Calculated properties

Rb5LiSOTe in P4mm
functional: mBEEF
E_form: -1.24 eV per atom

Ga4GeSb2Se in I-42m
functional: r²SCAN
E_form: -0.27 eV per atom

CeAgGe (cerium silver germanide) in P63mc
functional: r²SCAN
E_form: -0.65 eV per atom

AlMoSiN in P63mc
functional: PBEsol+SOC
remark: doubtful: it includes the strain energy of another functional's geometry
E_form: -0.12 eV per atom

CdHg2ZnTe4 (cadmium mercury zinc telluride) in Cm
functional: HSE06
E_form: -0.44 eV per atom

CsKRb2Na4Te4 in I4mm
functional: GGA-PBEsol
E_form: -0.99 eV per atom

InGa3Al2P6 (indium gallium aluminum phosphide) in Pmm2
functional: GGA-PBEsol
E_form: -0.41 eV per atom

TaTiGe2 (tantalum titanium germanide) in P2/m
functional: r²SCAN+SOC
E_form: -0.29 eV per atom

Li2InO2F in P-3m1
functional: LDA
E_form: -2.34 eV per atom

CaPd2Al in Pmmn
functional: r²SCAN+rVV10
remark: doubtful: it includes the strain energy of another functional's geometry
E_form: -0.76 eV per atom

AgCuCdSnS4 in I-4
functional: LDA
E_form: -0.45 eV per atom

AgInSTe in I212121
functional: r²SCAN+D3(BJ)
remark: doubtful: it includes the strain energy of another functional's geometry
E_form: -0.44 eV per atom

TiMo2Al9 in Fmmm
functional: PET-OMat-S (machine-learned potential)
E_form: -0.34 eV per atom

Ca2LaSe3 (calcium lanthanum selenide) in Immm
functional: LDA
E_form: -2.06 eV per atom

Ca2SeH2 in I4/mmm
functional: r²SCAN-L
E_form: -1.24 eV per atom

CuBO2 in C2/c
functional: RPA@r²SCAN
E_form: -1.72 eV per atom

LaAuZnAl2 in I-4m2
functional: HSE06
E_form: -0.62 eV per atom

SnPbSe2 in P63mc
functional: r²SCAN+rVV10
E_form: -0.41 eV per atom

LaTiNO2 in I212121
functional: MACE-MPA-0 (machine-learned potential)
E_form: -2.83 eV per atom

Ba-Sr-Ca-Cd compound Ba2SrCa7Cd2 in I4mm
functional: rev-vdW-DF2
remark: doubtful: it includes the strain energy of another functional's geometry
E_form: -0.10 eV per atom

Rb2CaMgSb2 in P-4m2
functional: r²SCAN
E_form: -0.86 eV per atom

Ti-Ir-Rh-Ga compound TiIrRhGa in F-43m
functional: MACE-MPA-0 (machine-learned potential)
E_form: -0.80 eV per atom

In3BiTe4 (indium bismuth telluride) in I4/mmm
functional: mBEEF
remark: doubtful: it includes the strain energy of another functional's geometry
E_form: -0.25 eV per atom

ReSSe in F-43m
functional: GGA-PBEsol
E_form: -0.55 eV per atom